With DFT (PBEsol), we obtain for the band of the rock of CH3 bonded to Si (mixed with the antisymmetric Si-C stretch of CH3 bonded to Si; the 2nd highest in wavenumber of 3 such; 2 modes per cell) at the reacting site before the step O-SiMe3* + SiH2Cl2 → O-SiH2Cl* + SiMe3Cl (earlier: SiMe3(NMe2) binds at O-H and loses NMe2 as HNMe2) on α-cristobalite SiO<sub>2</sub>(101) with a single-silanol density of 4.9 nm⁻² (1.6 nm² cell) (remark: such values missed their lab check in r2SCAN+rVV10) a harmonic wavenumber (intensity-weighted mean) of 739 cm-1.
With r²SCAN + harmonic transition-state theory, we obtain for one additional O atom incorporated in an amorphous WSi<sub>2</sub> matrix (mean over cells, no tunneling) (remark: not checked against measurements; the glass itself settled at a site, which makes this unsure; the glass itself settled at a saddle, which makes this unsure; for H in metallic glasses such barriers are mostly above the measured ones; a learned potential made the glass; may be off by several orders of magnitude) a log10 of the diffusivity in m²/s (25 °C) of -50.3, a log10 of the diffusivity in m²/s (100 °C) of -41.5 and a log10 of the diffusivity in m²/s (400 °C) of -26.0.
With HSE06 hybrid DFT, we obtain for a substitutional vanadium impurity at the aluminum site in AlN (charge +1, spin 1/2, about Cs symmetry, nucleus: N with 1 V at 1.87 Å and 3 Al at 1.92 to 1.96 Å, 1.87 Å from the atom with the most spin) (remark: sensitive to the k-mesh) a net p spin on the atom (in its PAW sphere) of -0.015 electrons.
With binary-encounter-Bethe (BEB) theory on G0W0 levels//ωB97X-D3(BJ), we obtain for gaseous ZrCpMe (name: (cyclopentadienyl)(methyl)zirconium) (remark: not checked against measurements) a peak total electron-impact ionization cross section of 22.3 Å² and an electron energy at the peak of the ionization cross section of 66 eV.
Calculations on aqueous Si-N scission with the HF/H<sub>3</sub>O⁺ pair as the etchant (SiF<sub>3</sub>-NHSi(CH<sub>3</sub>)<sub>3</sub> cluster for SiCN) (3 further explicit waters, etchant at 1 mol/L, its parts already together, associative path) with ωB97M-V/SMD//B3LYP-D4 (remark: this method missed its lab check; another path, with a much lower barrier, may be taken instead; ωB97M-V's Si-N barriers are far below those from measured etch rates) yield a Gibbs energy barrier at 25 °C (largest rise from the reactants or any minimum reached first, even off the path) of 70.9 kJ/mol and a log10 of the Eyring rate per bond in s⁻¹ (25 °C, 1 mol/L of preassociated etchant) of 0.4.
With TASK, we obtain for a Si vacancy near the interface of SiO2 on Si(111) (1.9 Å into the Si from interface 1, at a site bonded to 4 Si) (remark: one site in one model; a nearby site is lower; a lower state of another sort isn't counted; the carrier is trapped on other atoms nearby; the same calculation in HSE06 missed its lab check) an effective correlation energy U (charge -1) of -0.19 eV.
Calculations on the gas-phase ligand scrambling AlHCl<sub>2</sub> + AlH<sub>3</sub> → 2 AlH<sub>2</sub>Cl with collision theory for hard spheres 5 Å across (remark: not checked against measurements; no saddle was found, and the real rate may be far lower) yield a log10 of an upper bound on the rate constant in cm³ molecule⁻¹ s⁻¹ (100 °C, high-pressure limit) of -9.4, a log10 of an upper bound on the rate constant in cm³ molecule⁻¹ s⁻¹ (200 °C, high-pressure limit) of -9.3, a log10 of an upper bound on the rate constant in cm³ molecule⁻¹ s⁻¹ (300 °C, high-pressure limit) of -9.3 and a log10 of an upper bound on the rate constant in cm³ molecule⁻¹ s⁻¹ (400 °C, high-pressure limit) of -9.3.
Calculations on In on Hf's site next to interstitial H in monoclinic HfO2 (P21/c) (in its lowest form at each charge) with HSE06 hybrid DFT (remark: the supercell may bias an open shell's anisotropy; not checked against measurements) yield a lowest principal value of the elastic dipole (positive if it expands the crystal) (charge +1, Fermi level at the valence band top) of 2.9 eV, a middle principal value of the elastic dipole (positive if it expands the crystal) (charge +1, Fermi level at the valence band top) of 8.9 eV and a highest principal value of the elastic dipole (positive if it expands the crystal) (charge +1, Fermi level at the valence band top) of 9.5 eV.
With PBEsol on rescaled r²SCAN geometries, we obtain for an extra Cl atom in amorphous W2N (in one cell, at the highest saddle of the easiest endless path, with nearby atoms W 2.38, W 2.39, W 2.46, N 2.54, N 2.58, N 2.63, W 2.84, W 2.89, W 2.97 Å away, without zero-point energy) (remark: not checked against measurements; a cell of the glass isn't fully settled; the settled glass's own saddles weren't calculated, which makes the barrier unsure; an unconverged hop may be higher; for H in metallic glasses such barriers are mostly above the measured ones; a learned potential made the glass) an activation energy of permeation (per atom, from Cl2 gas) of 3.48 eV.
Calculations on an O atom (bonded to 2 In and 2 Zn; 3.15 Å from the defect) at interstitial H (charge -1; as H on metal; nearest metals In at 1.8 Å, In at 1.9 Å, Zn at 2.9 Å, In at 3.0 Å and In at 3.2 Å) in amorphous oxide of In and Zn in the atomic ratio 2:1 with LAK on r²SCAN geometries (remark: such values missed their lab check; a learned potential made the glass; usually not the lowest form at this charge) yield a quadrupole coupling C_Q of ¹⁷O of -2.19 MHz.
With r2SCAN meta-GGA, we obtain for Al-site Ta at the [1-10] symmetric tilt Σ3 (111) grain boundary in CsCl-type IrAl (substituting on the most compressed Al site, one solute atom per 0.62 nm²) (remark: not checked against measurements) a segregation energy from a substitutional site in bulk IrAl (negative if bound) of -1.47 eV.
Calculations on a Zn atom (bonded to 4 O; 3.75 Å from the defect) at interstitial H (charge -1; as H on metal; nearest metals In at 1.8 Å, In at 2.7 Å, Zn at 2.9 Å, In at 2.9 Å and Zn at 3.5 Å) in amorphous oxide of In and Zn in the atomic ratio 1:1 with r2SCAN meta-GGA (remark: not checked against measurements; a learned potential made the glass; the structure isn't a minimum in HSE06; usually not the lowest form at this charge; without the cell's charged background, about 0.2 eV higher per unit of positive charge; with the core hole its sign may differ) yield an initial-state Zn 1s binding-energy shift (relative to its element's mean in the defect-free film) of -0.17 eV and an initial-state Zn 1s binding-energy shift (relative to the same atom without the defect) of -0.14 eV.